Computed values

r²SCAN run on 3C-SiC (F-43m) with B on 1.56% of the Si sites (7.6×10²⁰ cm⁻³), periodic array of neutral dopants, at the undoped r2SCAN lattice, no spin-orbit coupling (remark: the same calculation in HSE06 missed its lab check) finished: hole effective mass from the plasma frequency = 0.713 m0, unscreened free-carrier plasma energy = 1.21 eV
r²SCAN run on interstitial H in amorphous In-Hf-Zn oxide (In:Hf:Zn = 3:1:2), charge +1, as a hydroxyl whose O is bonded to In at 2.11 Å, In at 2.22 Å, In at 2.37 Å, with the next O 1.62 Å from H (remark: a learned potential made the glass; this method's wavenumbers just missed their lab check) finished: ω(O-H), harmonic stretch = 2876 cm⁻¹, O–H bond length = 1.007 Å, q_Bader(H) = 0.62 e
r²SCAN ΔSCF on r²SCAN+rVV10 geometries run on hydroxylated α-Al2O3(0001), with 15.3 bridging OH per nm², C atom (bonded to H, 2 C and Mg; one of 2 alike) of intact adsorbed Mg(EtCp)2, coverage 0.73 per nm² (remark: its lab check passed, but had no case like this; partly dissociated, with a bond stretched by over 18%) finished: C 1s binding energy (referenced to the vacuum level of the adsorbate-free surface, calibrated to one measured line) = 286.46 eV
rev-vdW-DF2//r²SCAN+rVV10 run on amorphous Si2N2O surface bearing 1.7 NH2 groups, 3.4 OH groups and 3.4 NH groups per square nanometer, etch step (*NH)(*O)SiF2 + HF(g) + NH3(g) → (*NH)SiF3 + *OH + NH3(g) (HF breaking the Si-O back bond, with NH3 as the proton's relay; once the site has reacted with 1 HF), at the Si that starts bonded to F at 1.58, F at 1.60, O at 1.62 and N at 1.68 Å, whose 1.62 Å bond breaks, 1.18 nm² cell (remark: r2SCAN+rVV10 missed its lab check on barriers; a higher saddle may lie on the way; a proton is already shared or passed in the adsorbed state; its edge-sharing tetrahedra may be unusually reactive; one patch of a glass that a learned potential made; one site of one small amorphous model; the surface is metastable, as it has a lower form) finished: ΔE‡ relative to the adsorbed reactants = 1.66 eV
HSE06 run on ferroelectric orthorhombic hafnia, C_O center, on the O site with 4 Hf neighbours at a mean 2.18 Å, net spin 1 μB at charge +3 and 0 μB at charge +2 (remark: it has rearranged away from the named sites; such values missed their lab check) finished: Franck–Condon shift d_FC in charge state +3, from the geometry of charge state +2 = 1.21 eV, S (q = +3, from the q = +2 geometry) = 34, effective phonon energy ħΩ in charge state +3, along the +3/+2 configuration coordinate = 30 meV, Franck–Condon shift d_FC in charge state +2, from the geometry of charge state +3 = 1.16 eV, S (q = +2, from the q = +3 geometry) = 34, effective phonon energy ħΩ in charge state +2, along the +3/+2 configuration coordinate = 29 meV
TASK run on H_i near the amorphous-SiO2/β-Ga2O3(010) heterointerface, 1.6 Å into the amorphous SiO2 from interface 2, bonded to 1 O at charge +1, bonded to 1 Ga at charge -1 (remark: one site in one model; a metastable level in HSE06; the H stays a proton, with its electrons on the stack's own atoms; the same calculation in HSE06 missed its lab check) finished: ε(+1/0) above the β-Ga2O3 valence band maximum = 3.60 eV
r²SCAN+rVV10 on rescaled rev-vdW-DF2 geometries run on inward diffusion of N at the Cu(100) surface, the most weakly bound atom of an adsorbed layer of 5.1 N atoms/nm² (3 per cell), with the others left on the surface, from its most stable site up to 2.15 Å deep to that 2.15 to 4.3 Å deep (remark: not checked against measurements; not the effective barrier, as the route passes a lower minimum that would trap the atom) finished: energy of the saddle point relative to the starting site, without zero-point energy = 1.28 eV
rev-vdW-DF2 run on Al(C2H5)2I on the Al/Cu-terminated η2-CuAl(001) surface, with a the longest and b the shortest cell axis finished: zero-point energy change on adsorption (ΔZPE) = 0 eV, sum of net atomic Bader charges over the adsorbate = -0.31 e, adsorbate-induced work function change, one adsorbate per 1.23 nm² = -0.05 eV, highest harmonic vibrational frequency of the adsorbate = 3012 cm⁻¹
PBEsol run on Al (space group Fm-3m), 1/2⟨110⟩ 60° dislocation, Burgers vector 1/2⟨110⟩, line along ⟨110⟩, glide plane (111), dipole array with cores 24 Å apart (remark: not checked against measurements; the shear moduli aren't converged; includes a splitting whose width the cell sets) finished: dislocation core energy per unit length (core radius r_c = b) = 0.109 eV/Å
ωB97M-V//r²SCAN+rVV10 run on CaF2(111), reaction Ca* + 2 F* + 2 C2H6(g) → Ca vacancy + Ca(C2H5)2(g) + 2 HF(g) at a top Ca atom (originally bonded to 7 F), 1.52 nm² cell (remark: r2SCAN+rVV10 missed its lab check on which materials etch) finished: overall reaction energy, normalized per atom removed = 12.39 eV
HSE06 on r²SCAN geometries run on amorphous In-Ga oxide (In:Ga = 1:5), O atom (bonded to 3 Ga; 2.82 Å from the defect) at an O vacancy with one H 2.2 Å away (charge -1; as H on metal; the missing O was bonded to 3 Ga; the metals nearest to the vacant site are Ga at 1.5 Å, Ga at 1.6 Å, Ga at 2.2 Å, In at 3.2 Å and Ga at 3.4 Å) (remark: such values missed their lab check; a learned potential made the glass; metals trap two of the electrons, and in HSE06 such forms are almost never as stable as charge +1) finished: oxygen-17 quadrupolar coupling C_Q = 5.20 MHz
harmonic transition-state theory on optB88-vdW//rev-vdW-DF2 run on the reaction Ti(CH3)Cl3* + SiCl3* → Ti(CH3)Cl2* + SiCl4* on Si/Ti-terminated Ti5Si3(0001) (remark: the same calculation in rev-vdW-DF2 missed its lab check on barriers; the program warned about an electronic state; the path may rise further; only an estimate, as no saddle converged) finished: log10 of the forward rate constant in s⁻¹ at 200 °C, per site at unit coverages = -22.0, log10 of the forward rate constant in s⁻¹ at 300 °C, per site at unit coverages = -15.5, log10 of the forward rate constant in s⁻¹ at 400 °C, per site at unit coverages = -11.0, log10(k_rev/s⁻¹) at 300 °C, per site at unit coverages = -11.7
RPBE//rev-vdW-DF2 run on AlBrCl(ads) → AlBr(ads) + Cl(ads) on Al-terminated D023-ZrAl3(110) (remark: this method puts whole depositions too far uphill) finished: reaction energy with each species adsorbed separately = 0.03 eV
PBEsol run on isolated manganese adatom on the (111) surface of platinum subjected to 1.5% tensile biaxial strain finished: adatom–Pt bond length (shortest) at the lowest-barrier diffusion transition state = 2.40 Å, z_TS − z_top(clean) for the lowest-barrier hop = 1.81 Å, atoms-in-molecules (AIM) charge at the saddle point of the minimum-barrier hop = 0.82 e, adatom local spin magnetic moment, magnitude, by Hirshfeld analysis at the saddle of the minimum-barrier hop = 4.30 Bohr magnetons
r²SCAN+rVV10 run on SiO2(101) (α-cristobalite, 4.9 single silanols/nm²), band of the bend of OH bonded to Si (mixed with the Si-O stretch of OH bonded to Si; motion of the slab's own bonds; 4 modes per cell) at the reacting site before the step O-H* + RuCpEt(CO)2 → O-Ru(C5H5)(CO)2* + C2H6, 1.6 nm² cell (remark: such values missed their lab check in r2SCAN+rVV10) finished: intensity-weighted mean harmonic frequency = 984 cm⁻¹
r²SCAN+rVV10 run on threefold-coordinated (sp²) amorphous BN, reaction B-N + HBr → B-Br + H-N of one molecule with one B-N bond, at one 1.48 Å bond picked for a low product, with the attacked B bonded to 3 N, and the leaving N to 3 B at angles of 102° and 143° to the bond, in the product (remark: the glass is a bond-switching model; other bonds change too; the molecule splits at another bond first) finished: attacked-B Bader charge = 2.12 e, Bader charge q(N) of the leaving atom = -1.93 e, Bader charge on the Br atom of the molecule = -0.61 e, QTAIM charge of the transferred H atom = 0.41 e